DFT results

Hf2Ag [I4/mmm]
functional: DFT-PBEsol
formation energy from the elements: -0.13 eV per atom

L12 AuPd3 [Pm-3m]
functional: MS-PBEl
electronic density of states near the Fermi level (within about 0.2 eV): 1.268 states/eV per atom
average Fermi velocity: 2.979 10⁵ m/s

CaBePH [P3m1]
functional: DFT-PBEsol
remark: without LO-TO splitting
ω_max(Γ): 1390 1/cm

Ni2In2SnSb [P-4m2]
functional: HISS
electronic density of states near the Fermi level (within about 0.2 eV): 0.310 states/eV per atom

Hg2Cd4S3Se3 [P3m1]
functional: DFT (LDA)
volume: 25.7 Å³ per atom

MoSn3S7Se [P3m1]
functional: mTASK
electronic density of states near the Fermi level (within about 0.4 eV): 0.189 states/eV per atom

PbGe4C [P3m1]
functional: DFT-HSE06
electronic density of states near the Fermi level (within about 0.2 eV): 0.210 states/eV per atom

CuGa3As2Te2 [P-4m2], biaxial ε∥ = -0.5%, (110) plane
functional: evGW0@r²SCAN
computed lowest direct band-gap energy E_dir: 0.755 eV

LiAgTa2Se6 [R3]
functional: mBJ
computed bandgap: 0.89 eV

AgBC4N4 (silver tetracyanoborate) [P-43m], under uniaxial strain of +2.25% in the [111] direction
functional: DFT-HSE06
computed lowest direct band-gap energy E_dir: 6.079 eV

MgIn4GaO8 [R3m]
functional: DFT-r2SCAN
density: 6.266 g cm⁻³
mean nearest-neighbor separation: 2.077 Å
lattice constant a: 6.400 Å
c-axis lattice parameter: 15.27 Å
average distance from Ga to its 4 nearest neighbors: 2.044 Å
average distance from In to its 4 nearest neighbors: 2.175 Å

ordered In0.8Al0.2N [R3m]
functional: evGW@r²SCAN
computed bandgap: 0.75 eV

PdNi2Ga [P4/mmm]
functional: DFT-r2SCAN
electronic density of states near the Fermi level (within about 0.4 eV): 0.656 states/eV per atom
spin polarisation of the electronic states near the Fermi level: -57.51 %
frequency of the highest optical mode at Γ in the computed cell: 273.4 1/cm
maximum local spin moment: 0.470 Bohr magnetons

NaCaCoH6 [F-43m]
functional: DFT-r2SCAN
volume: 9.3 Å³ per atom

AlHF2 [C2/c]
functional: DFT-PBEsol
G_Hill: 50.88 GPa
polycrystalline Young's modulus (Hill): 102.0 GPa
frequency of the highest optical mode at Γ in the computed cell: 2007 1/cm
E_mix (ref. AlH3 and AlF3, both R-3c): 32.08 meV/atom
Poisson's ratio (Voigt–Reuss–Hill average): 0.002
isotropic aggregate VP: 6.239 km s⁻¹

Li2GeMoN4 [I-4], -1% biaxial strain in the (001) plane
functional: DFT-PBEsol
strain energy Es: 0.758 meV/atom
average in-plane stress (tensile positive): -1.048 GPa

Zr6Ti4AgPd [I4/mmm]
functional: PET-MAD-S 1.6 (machine-learned potential)
remark: without LO-TO splitting
ω_max(Γ): 213 1/cm

YPdAuAg [F222]
functional: MACE-MPA-0 (machine-learned potential)
remark: doubtful: it relaxed to a cell whose proportions differ from the given one's by over 8%
volume: 19.5 Å³ per atom

VMoN2 [P-3m1]
functional: optB88-vdW
volume: 9.4 Å³ per atom

Hg3S2Se [C2]
functional: HSE06+D3(BJ)
computed bandgap: 1.68 eV

RhF3 (rhodium trifluoride) [R-3c]
functional: DFT-r2SCAN
computed bandgap: 1.34 eV

InAlPAs [Pmm2], under uniaxial strain of -0.75% in the [001] direction
functional: DFT-r2SCAN
wavenumber of the lowest-lying optical phonon at the Brillouin zone centre (negative if imaginary): 50.29 1/cm

CsRbAuF6 [Cm], biaxial ε∥ = +3%, (010) plane
functional: OFR2
remark: doubtful: the average over energy may be far from the value at the Fermi level itself, and can even change the other way
electronic density of states near the Fermi level (within about 0.2 eV): 0.599 states/eV per atom

CaY2InN [P4/mmm]
functional: SevenNet-0 (machine-learned potential)
G_Hill: 34.16 GPa
polycrystalline Young's modulus (Hill): 87.34 GPa
second-order elastic constant C11: 132.4 GPa
second-order elastic constant C12: 54.73 GPa
second-order elastic constant C13: 38.53 GPa
second-order elastic constant C33: 83.86 GPa